Computed values

Zr$_3$S$_2$Se$_4$, point defect $\mathrm{Bi_{Se}}$ (site 1 of 2) in a sheet, substituted fraction x = 1/12 / GGA-PBEsol / WF: 5.22 eV
(001)-oriented BaIr$_4$Ge$_6$ surface [I$\bar{4}$2m], 9.0 Å thick film / r²SCAN / WF: 4.09 eV
(010)-oriented MoPd$_2$Ge$_3$ surface [Pmc2$_1$], 9.3 Å thick film / HSE06 / WF: 4.20 eV
(10$\bar{1}$0)-oriented β-Cr$_2$N surface, 16.3 Å thick film / HSE06 / WF: 4.34 eV [measured: Cr2N (P-31m): work function = 3.45 eV (film, ion-plasma coating, glow-discharge cleaned, contact potential difference)]
(010)-oriented Rh$_2$CuAl$_8$ surface [C2/m], 20.4 Å thick film / HISS / WF: 4.40 eV
SbSe [C2/m], free-standing 2D crystal, 1L nanosheet / rev-vdW-DF2 / WF: 4.97 eV
Ba$_3$Al$_2$GeSi, (100) thin film, ≈11-Å-thick layer, indices in the ordered crystal's lattice basis / HSE06 / WF: 3.08 eV
(010)-oriented AgGeSiP$_3$ surface [Cm], 5.6 Å thick film / HSE06 / WF: 5.52 eV
(001)-oriented MgAg$_3$ZnGa surface [P2$_1$/m], 8.9 Å thick film / GGA-PBEsol (remark: doubtful) / WF: 4.15 eV
(110)-oriented CeSi$_2$ surface [I4$_1$/amd], 10.0 Å thick film / HSE06 / WF: 3.63 eV
(11$\bar{2}$0)-oriented Na$_2$Nb$_2$Se$_3$S surface [P3m1], 3.5 Å thick film / WC / WF: 3.87 eV
(100)-oriented BaMg$_2$AuAg surface [I4mm], 6.7 Å thick film / mBEEF / WF: 3.36 eV
(001)-oriented TiW$_2$ surface [I4/mmm], 4.7 Å thick film / HSE06 (remark: doubtful) / WF: 3.59 eV
(100)-oriented LaRuGe surface [P4/nmm], 17.2 Å thick film / HSE06 / WF: 3.23 eV
HfTaSnSe$_6$ [Cm], free-standing 2D crystal, 1L nanosheet / TM (remark: doubtful) / WF: 5.24 eV
(100)-oriented MgNb$_2$Ir$_2$ surface [P4/mbm], 11.5 Å thick film / r2SCAN+SOC / WF: 4.14 eV